DFT results

Task: estimate the LAK on r2SCAN geometries result for a Ga atom (bonded to 5 O; 3.37 Å from the defect) at an O vacancy with one H 4.3 Å away (charge +1; as H on metal; the missing O was bonded to 1 In and 2 Ga; the metals nearest to the vacant site are Ga at 1.9 Å, In at 2.0 Å, Ga at 2.3 Å, In at 2.9 Å and Ga at 3.5 Å) in amorphous oxide of In and Ga in the atomic ratio 1:2 (remark: such values missed their lab check; a learned potential made the glass).
Answer: quadrupole coupling C_Q of ⁷¹Ga 14.0 MHz

Q: What does HSE06 on r2SCAN geometries give for a Ga atom (with a share of the trapped electrons; neighbours O at 1.90, 1.91, 1.94 and 2.24 Å; nearest metal Ga at 2.76 Å; 1.72 Å from the defect) at an O vacancy with one H 2.4 Å away (charge -1; as H on metal; the missing O was bonded to 3 Ga; the metals nearest to the vacant site are Ga at 1.5 Å, Ga at 1.7 Å, Ga at 2.1 Å, Ga at 3.1 Å and Zn at 3.4 Å) in amorphous oxide of Ga and Zn in the atomic ratio 5:1 (remark: such values missed their lab check; a learned potential made the glass; metals trap two of the electrons; the sign means little, as η is near 1)?
A: The quadrupole coupling C_Q of ⁷¹Ga is -18.4 MHz and the field-gradient asymmetry η is 0.99.

Task: estimate the HSE06 on r2SCAN geometries result for a Ga atom (neighbours O at 1.82, 1.88 and 1.94 Å; H at 1.52 Å; nearest metal Zn at 2.77 Å; 1.52 Å from the defect) at an O vacancy holding one H (charge -1; as H on metal; the missing O was bonded to 1 In, 1 Ga and 1 Zn; nearest metals In at 1.7 Å, Ga at 1.8 Å, Ga at 2.7 Å, Ga at 3.1 Å and In at 3.7 Å) in amorphous In-Ga-Zn oxide (In:Ga:Zn = 3:2:1) (remark: such values missed their lab check; a learned potential made the glass; metals trap two of the electrons, and in HSE06 such forms are almost never as stable as charge +1; includes a lasting rearrangement of the glass).
Answer: quadrupole coupling C_Q of ⁷¹Ga -38.5 MHz and field-gradient asymmetry η 0.76

Q: What does DFT-r2SCAN give for a Ga atom (bonded to 4 O; 3.34 Å from the defect) (the lower in coupling of 2 such) at an O vacancy (charge +2; the missing O was bonded to 2 In and 1 Ga; nearest metals In at 2.3 Å, In at 2.3 Å, Ga at 3.2 Å, Ga at 3.3 Å and Ga at 3.3 Å) in amorphous mixed oxide of indium, gallium and zinc in the atomic proportions 1:1:2 (remark: such values missed their lab check; a learned potential made the glass; includes a lasting rearrangement of the glass)?
A: The quadrupole coupling C_Q of ⁷¹Ga is 12.9 MHz and the field-gradient asymmetry η is 0.63.

Task: estimate the LAK on r2SCAN geometries result for a Ga atom (bonded to 4 O; 2.55 Å from the defect) at an O vacancy (charge +2; the missing O was bonded to 1 Ga and 2 Zn; nearest metals Zn at 2.3 Å, Zn at 2.4 Å, Ga at 2.5 Å, Zn at 2.9 Å and Ga at 3.0 Å) in amorphous mixed oxide of indium, gallium and zinc in the atomic proportions 1:3:6 (remark: such values missed their lab check; a learned potential made the glass).
Answer: quadrupole coupling C_Q of ⁷¹Ga 25.6 MHz

Task: estimate the LAK on r2SCAN geometries result for a Ga atom (with a share of the trapped electrons; neighbours O at 1.90, 1.94 and 1.96 Å; nearest metal Ga at 2.45 Å; 2.54 Å from the defect) at interstitial H (charge -1; as a hydroxyl; nearest metals Ga at 2.4 Å, Ga at 2.5 Å, Ga at 2.7 Å, Ga at 2.9 Å and Ga at 3.2 Å) in amorphous-phase Ga2O3 (remark: such values missed their lab check; a learned potential made the glass; metals trap two of the electrons; includes a lasting rearrangement of the glass).
Answer: quadrupole coupling C_Q of ⁷¹Ga -24.9 MHz and field-gradient asymmetry η 0.80

Q: What does LAK on r2SCAN geometries give for a Ga atom (bonded to 4 O; 3.68 Å from the defect) at interstitial H (charge -1; as H on metal; nearest metals Zn at 1.7 Å, Zn at 1.7 Å, Ga at 2.6 Å, Ga at 3.0 Å and Zn at 3.6 Å) in amorphous mixed oxide of indium, gallium and zinc in the atomic proportions 1:3:2 (remark: such values missed their lab check; a learned potential made the glass; usually not the lowest form at this charge)?
A: The quadrupole coupling C_Q of ⁷¹Ga is 16.3 MHz.

Q: What does LAK on r2SCAN geometries give for a Ga atom (bonded to 4 O; 3.74 Å from the defect) at an O vacancy (charge 0; the missing O was bonded to 1 Ga and 3 Zn; nearest metals Ga at 1.4 Å, Zn at 2.0 Å, Zn at 2.4 Å, Zn at 2.5 Å and Ga at 3.4 Å) in amorphous Ga-Zn oxide (Ga:Zn = 1:2) (remark: such values missed their lab check; a learned potential made the glass; includes a lasting rearrangement of the glass)?
A: The quadrupole coupling C_Q of ⁷¹Ga is 16.1 MHz.

Q: What does HSE06 on r2SCAN geometries give for a Ga atom (bonded to 4 O; 3.74 Å from the defect) at an O vacancy holding two H (charge 0; as two H on metals; the missing O was bonded to 1 Ga and 2 Zn; nearest metals Ga at 1.8 Å, Zn at 2.0 Å, Zn at 2.1 Å, Zn at 2.8 Å and Zn at 3.7 Å) in amorphous oxide of Ga and Zn in the atomic ratio 1:1 (remark: such values missed their lab check; a learned potential made the glass)?
A: The quadrupole coupling C_Q of ⁷¹Ga is 14.5 MHz.

Q: What does LAK on r2SCAN geometries give for a Ga atom (bonded to 4 O; 3.87 Å from the defect) at an O vacancy (charge 0; the missing O was bonded to 1 In and 2 Ga; nearest metals Ga at 1.4 Å, In at 1.7 Å, Ga at 2.6 Å, Ga at 3.5 Å and Ga at 3.5 Å) in amorphous oxide of In and Ga in the atomic ratio 1:5 (remark: such values missed their lab check; a learned potential made the glass; includes a lasting rearrangement of the glass)?
A: The quadrupole coupling C_Q of ⁷¹Ga is -14.6 MHz.

Task: estimate the DFT-r2SCAN result for a Ga atom (bonded to 5 O at 1.89 to 2.07 Å) in amorphous mixed oxide of indium, gallium and zinc in the atomic proportions 2:1:3 (defect-free, quenched sample 5) (remark: such values missed their lab check; a learned potential made the glass).
Answer: quadrupole coupling C_Q of ⁷¹Ga 9.9 MHz and field-gradient asymmetry η 0.38

Task: estimate the LAK on r2SCAN geometries result for a Ga atom (bonded to 6 O; 2.57 Å from the defect) at an O vacancy holding two H (charge +2; as one H on metal and a hydroxyl; the missing O was bonded to 2 In and 2 Ga; nearest metals Ga at 1.8 Å, Ga at 1.9 Å, In at 2.7 Å, In at 3.2 Å and Ga at 3.5 Å) in amorphous oxide of In and Ga in the atomic ratio 2:1 (remark: such values missed their lab check; a learned potential made the glass; includes a lasting rearrangement of the glass).
Answer: quadrupole coupling C_Q of ⁷¹Ga 5.7 MHz

Q: What does DFT-r2SCAN give for a Ga atom (neighbours O at 1.82, 1.90, 1.91 and 2.31 Å; H at 1.64 Å; nearest metal In at 3.02 Å; 1.64 Å from the defect) at an O vacancy holding two H (charge 0; as two H on metals; the missing O was bonded to 1 In, 1 Ga and 1 Zn; nearest metals Ga at 1.7 Å, Zn at 2.0 Å, In at 2.6 Å, Zn at 3.0 Å and In at 3.6 Å) in reduced-density amorphous InGaZnO4 (ρ = 5.24 g cm⁻³) (remark: such values missed their lab check; a learned potential made the glass; includes a lasting rearrangement of the glass)?
A: The quadrupole coupling C_Q of ⁷¹Ga is -12.2 MHz and the field-gradient asymmetry η is 0.59.

Q: What does HSE06 on r2SCAN geometries give for a Ga atom (neighbours O at 1.84, 1.84 and 1.93 Å; H at 1.55 Å; nearest metal Ga at 2.70 Å; 1.55 Å from the defect) at an O vacancy with one H 3.4 Å away (charge +1; as H on metal; the missing O was bonded to 2 Ga and 1 Zn; the metals nearest to the vacant site are Ga at 1.7 Å, Ga at 2.0 Å, Zn at 2.1 Å, Ga at 3.3 Å and Zn at 3.4 Å) in amorphous oxide of Ga and Zn in the atomic ratio 2:1 (remark: such values missed their lab check; a learned potential made the glass; the sign means little, as η is near 1)?
A: The quadrupole coupling C_Q of ⁷¹Ga is -28.8 MHz and the field-gradient asymmetry η is 0.89.

Task: estimate the DFT-r2SCAN result for a Ga atom (bonded to 4 O; 3.65 Å from the defect) at an O vacancy holding one H (charge -1; as H on metal; the missing O was bonded to 2 In and 1 Ga; nearest metals Zn at 1.6 Å, Ga at 1.7 Å, In at 2.3 Å, In at 2.5 Å and In at 3.7 Å) in amorphous In-Ga-Zn oxide (In:Ga:Zn = 1:2:1) (remark: such values missed their lab check; a learned potential made the glass; metals trap two of the electrons, and in HSE06 such forms are almost never as stable as charge +1).
Answer: quadrupole coupling C_Q of ⁷¹Ga 9.7 MHz and field-gradient asymmetry η 0.21

Task: estimate the HSE06 on r2SCAN geometries result for a Ga atom (bonded to 4 O at 1.80 to 1.92 Å) in amorphous oxide of In and Ga in the atomic ratio 1:1 (defect-free, quenched sample 6) (remark: such values missed their lab check; a learned potential made the glass; the sign means little, as η is near 1).
Answer: quadrupole coupling C_Q of ⁷¹Ga -27.3 MHz

Task: estimate the HSE06 on r2SCAN geometries result for a Ga atom (bonded to 4 O; 3.84 Å from the defect) at an O vacancy holding one H (charge +1; as H on metal; the missing O was bonded to 1 In, 2 Ga and 1 Zn; nearest metals Ga at 1.8 Å, Zn at 2.1 Å, Ga at 2.3 Å, In at 2.4 Å and Ga at 3.5 Å) in amorphous In-Ga-Zn oxide (In:Ga:Zn = 1:4:1) (remark: such values missed their lab check; a learned potential made the glass; the sign means little, as η is near 1).
Answer: quadrupole coupling C_Q of ⁷¹Ga 19.4 MHz

Task: estimate the HSE06 on r2SCAN geometries result for a Ga atom (bonded to 4 O; 3.97 Å from the defect) (the higher in coupling of 2 such) at an O vacancy with one H 4.2 Å away (charge -1; as H on metal; the missing O was bonded to 4 Zn; the metals nearest to the vacant site are Zn at 1.5 Å, Zn at 1.7 Å, In at 2.1 Å, Zn at 2.7 Å and Zn at 3.3 Å) in amorphous mixed oxide of indium, gallium and zinc in the atomic proportions 1:1:4 (remark: such values missed their lab check; a learned potential made the glass; it may ionize in a larger cell; metals trap two of the electrons, and in HSE06 such forms are almost never as stable as charge +1).
Answer: quadrupole coupling C_Q of ⁷¹Ga 15.9 MHz

Task: estimate the HSE06 on r2SCAN geometries result for a Ga atom (bonded to 5 O at 1.84 to 1.99 Å) in amorphous mixed oxide of indium, gallium and zinc in the atomic proportions 5:1:3 (defect-free, quenched sample 5) (remark: such values missed their lab check; a learned potential made the glass; the sign means little, as η is near 1).
Answer: quadrupole coupling C_Q of ⁷¹Ga -11.2 MHz

Q: What does DFT-r2SCAN give for a Ga atom (bonded to 5 O; 2.96 Å from the defect) at interstitial H (charge +1; as a hydroxyl; nearest metals Ga at 2.3 Å, Zn at 2.5 Å, In at 2.6 Å, Ga at 3.0 Å and In at 3.2 Å) in amorphous mixed oxide of indium, gallium and zinc in the atomic proportions 2:3:1 (remark: such values missed their lab check; a learned potential made the glass)?
A: The quadrupole coupling C_Q of ⁷¹Ga is 31.4 MHz and the field-gradient asymmetry η is 0.38.